| crystal | space group | method | remark | result |
|---|---|---|---|---|
| orthorhombic Co₂Mn₃O₈ | No. 31 | r2SCAN+U | - | valence band edge splitting ΔEv between spin channels 0.13 eV; fully spin-polarised energy range at the bottom of the conduction band 0.60 eV |
| tetragonal F₄KMgTl | No. 107 | r²SCAN | - | effective hole mass parallel to the ab plane 0.79 mₑ |
| tetragonal Ba₅Ge₂Si | No. 140 | r²SCAN | - | enthalpy of formation -0.56 eV atom⁻¹ |
| Sc2SiSe | R-3m | r²SCAN | - | number of electrons in occupied 3d states per Sc atom 1.8; Sc 3d-band center vs. EF (occupied states) -2.31 eV; number of electrons in occupied 3p states per Si atom 3.4; Si 3p-band center vs. EF (occupied states) -1.65 eV; number of electrons in occupied 4p states per Se atom 4.8; Se 4p-band center vs. EF (occupied states) -4.14 eV |
| monoclinic AlSi₂Sr₂ | No. 12 | r²SCAN | metallic, and in good metals electrons carry most of the heat | bulk modulus divided by modulus of rigidity 1.39; longitudinal wave speed cL 5.23 km/s; transverse speed of sound 3.17 km/s; average sound velocity 3.51 km/s; Debye characteristic temperature 351 K; κ_min 0.73 W m⁻¹ K⁻¹ |
| monoclinic Ge₂Rb₂Se₅ | No. 15 | r2SCAN+rVV10 | - | normalized first moment of the occupied Se 4p projected density of states about the VBM -1.84 eV |
| monoclinic C₄H₁₆Fe₃N₄Se₄ | No. 15 | r2SCAN+rVV10 | - | mean atoms-in-molecules (AIM) charge on N -1.16 e; mean atoms-in-molecules (AIM) charge on H 0.22 e; mean atoms-in-molecules (AIM) charge on Fe 1.08 e; mean atoms-in-molecules (AIM) charge on C 0.33 e; mean atoms-in-molecules (AIM) charge on Se -0.84 e |
| NaAcPdO3 | Immm | r²SCAN | - | calculated bandgap 0.47 eV |
| tetragonal Nb₂Pt₉Sc | No. 123 | r²SCAN | - | mean atoms-in-molecules (AIM) charge on Sc 1.73 e; mean atoms-in-molecules (AIM) charge on Nb 1.69 e; mean atoms-in-molecules (AIM) charge on Pt -0.57 e |
| rhombohedral Ag₈Br₆Te | No. 148 | r2SCAN+rVV10 | - | calculated lowest direct bandgap including spin-orbit interaction 0.85 eV |
| Rb2NaCu2Cl6 | C2/m | r2SCAN+rVV10 | - | μ_Cu 0.33 Bohr magnetons |
| orthorhombic AlCrF₆Rb | No. 74 | r2SCAN+U | - | TC 4.2 K; molecular-field ordering temperature 17 K; paramagnetic Curie–Weiss temperature 17 K; magnon bandwidth 4.3 meV; spin wave stiffness D 1.7 meV Å²; micromagnetic exchange stiffness 0.02 pJ/m |